Calculated properties

At the r2SCAN level, an O atom (bonded to 4 Zn; 2.67 Å from the defect) at interstitial H (charge -1; as a hydroxyl; nearest metals Zn at 2.4 Å, Zn at 2.7 Å, Zn at 2.7 Å, In at 2.8 Å and In at 2.9 Å) in amorphous ternary oxide containing indium and zinc in a mole ratio of 1 to 3 (remark: not checked against measurements; a learned potential made the glass; it may ionize in a larger cell; metals trap two of the electrons, and in HSE06 such forms are almost never as stable as charge +1; includes a lasting rearrangement of the glass; without the cell's charged background, about 0.2 eV higher per unit of positive charge; with the core hole its sign may differ) shows an O 1s BE shift (initial state only) vs. mean O BE of the defect-free film of 0.18 eV and an O 1s binding energy shift without final-state effects, relative to the same atom in the absence of the defect of -0.02 eV.